We ran LDA on the (110) surface of Hf2Pt2GaBi (I-42d, tetragonal) (4.5 Å thin film) (remark: doubtful: it includes the strain energy of another functional's geometry) and found that its γ_surf is 1.70 J m⁻².
We ran PET-MAD-S 1.6 (machine-learned potential) on the (11-20) surface of MoRu7 (P-6m2) (5.4 Å film) and found that its γ_surf is 3.39 J m⁻².
When the (100) surface of HfNb2VC4 (I4/mmm, tetragonal) (8.9 Å thin film) is calculated with MACE-MPA-0 (machine-learned potential), the γ_surf is 1.64 J m⁻².
We ran HSE06 on the (001) surface of Zr2Ti2C3 (C2/m, monoclinic) (10.5 Å thin film) (remark: doubtful: it includes the strain energy of another functional's geometry) and found that its γ_surf is 2.22 J m⁻².
We ran PET-OMat-S (machine-learned potential) on the (100) surface of YScCr2O8 (I-4m2, tetragonal) (6.9 Å thin film) and found that its γ_surf is 0.38 J m⁻².
We ran r2SCAN+D3(BJ) on the (11-20) surface of In3GaAsSb3 (R3m, rhombohedral) (8.9 Å thin film) (remark: doubtful: it includes the strain energy of another functional's geometry) and found that its γ_surf is 0.56 J m⁻².
When the (110) surface of CaPtAs (Pmc21, orthorhombic) (3.9 Å thin film) is calculated with vdW-DF2 (remark: doubtful: it includes the strain energy of another functional's geometry), the γ_surf is 0.80 J m⁻².
We ran r2SCAN on the (100) surface of Hf5NbIn2 (I4/mmm) (10.8 Å film) and found that its γ_surf is 1.70 J m⁻².
When the (001) surface of W4Mo3 (C2/m, monoclinic) (15.6 Å thin film) is calculated with MACE-MPA-0 (machine-learned potential), the γ_surf is 3.79 J m⁻².
When the (010) surface of Ca3Pt4Ga2 (C2/m, monoclinic) (6.4 Å thin film) is calculated with WC (remark: doubtful: it includes the strain energy of another functional's geometry), the γ_surf is 1.31 J m⁻².
We ran MACE-MPA-0 (machine-learned potential) on the (100) surface of Cd2OSe (Cmc21, orthorhombic) (5.6 Å thin film) and found that its γ_surf is 0.53 J m⁻².
We ran Buckingham (force field) on the (101) surface of anatase titania (I41/amd, tetragonal) (14.0 Å thin film) and found that its γ_surf is 1.40 J m⁻². Measurements on TiO2 (anatase, I41/amd) find a mean surface energy of 0.74 J/m² (anhydrous surface).
We ran vdW-DF-cx on the (111) surface of MnSb2 (Pa-3) (11.2 Å film) (remark: doubtful: it includes the strain energy of another functional's geometry) and found that its γ_surf is 0.95 J m⁻².
When the (110) surface of Hf4O (Fdd2, orthorhombic) (14.9 Å thin film) is calculated with HSE06 (remark: doubtful: it includes the strain energy of another functional's geometry), the γ_surf is 2.27 J m⁻².
We ran PET-MAD-S 1.6 (machine-learned potential) on the (100) surface of IrB (Pnma) (11.5 Å film) and found that its γ_surf is 1.12 J m⁻².
When the (001) surface of thallium(I) carbonate (C2/m, monoclinic) (12.8 Å thin film) is calculated with r2SCAN, the γ_surf is 0.13 J m⁻².